Simulation summary

## K1 Li1 Np2 Te4 in Cmcm, no. 63
r²SCAN+rVV10 results
net magnetic moment: 1.0 μB per atom

## Co1 Fe1 Ni2 in P4/mmm, no. 123
r2SCAN meta-GGA results
net magnetic moment: 1.5 μB per atom

## YNiHf2N4 in Cmcm
r2SCAN meta-GGA results
net magnetic moment: 0.0 μB per atom

## Co4 Ga5 Zn1 in P4/mmm, no. 123
r2SCAN meta-GGA results
net magnetic moment: 0.0 μB per atom

## Cu1 Mn1 Rb1 S1 Se2 in P2₁/m, no. 11
r2SCAN meta-GGA results
net magnetic moment: 0.5 μB per atom

## Fe1 O4 Ti1 in I4̄m2, no. 119
r²SCAN+U results
net magnetic moment: 0.7 μB per atom

## Pt1 Ti1 Zr2 in P4/mmm, no. 123
r2SCAN meta-GGA results
net magnetic moment: 0.0 μB per atom

## As2 Mn1 O7 in P2₁, no. 4
r²SCAN+U results
net magnetic moment: 0.0 μB per atom

## Al4 Fe5 V1 in P4/mmm, no. 123
r2SCAN meta-GGA results
net magnetic moment: 0.3 μB per atom

## Co2 Hf2 Zn1 in Immm, no. 71
r2SCAN meta-GGA results
net magnetic moment: 0.0 μB per atom

## Tl2SrPuCl8 in P2/m
r²SCAN+rVV10 results
net magnetic moment: 0.0 μB per atom

## Ag5 Cu3 F12 in P6̄2m, no. 189
r2SCAN meta-GGA results
net magnetic moment: 0.2 μB per atom